At the HSE06 level, Y_Al–V_N in 2H-aluminum nitride (charge 0, spin 1/2, about Cs symmetry, nucleus: N with 4 Al at 1.87 to 1.90 Å, 3.68 Å from the atom with the most spin, mean of 2 alike) shows an isotropic ¹⁴N hyperfine coupling a of 16.4 MHz, an axial ¹⁴N hyperfine coupling b (A∥ = a + 2b) of 1.89 MHz, a net spin on the atom (in its Voronoi cell) of 0.043 electrons, a net s spin on the atom (in its PAW sphere) of 0.005 electrons and a net p spin on the atom (in its PAW sphere) of 0.024 electrons.